Computed values

| compound | system | functional | remark | shortest bond length Cu-Cu [Å] | longest bond length Cu-Cu [Å] | bond length Cu-Cl (to the adsorbate) [Å] |
|---|---|---|---|---|---|---|
| bare (111)-oriented copper surface | surface Cu atom (bonded to 9 Cu, and to Cl of the adsorbate; 0.1 Å above the adsorbate-free surface's top heavy atom; one of 6 alike) beside reacted GaCl3 (split into ClGa (on Cu) and 2 × Cl (on Cu)), at a coverage of 1.14/nm² | r²SCAN+rVV10 | other products may be lower | 2.46 | 2.59 | 2.39 |